First-principles data

Crystal & Space group & System & Method & Remark & Result \\
\hline
MnCo3Al2Ga2 & P4/mmm & P4/mmm order with 8% unlike pairs & DFT (PBEsol) & - & magnetization M 0.26 μB per atom \\
Pd2In3Bi & Fmm2 & - & BEEF-vdW & - & average volume per atom 22.7 Å3/atom \\
Pd2C & I4/mcm & - & r2SCAN meta-GGA & doubtful & N(E) within ~0.2 eV of EF 0.466 states/eV per atom \\
AlBiO3 & C2/m & on the lattice of ScBiO3 & DFT (PBEsol) & - & electron effective mass m* 0.81 m₀ \\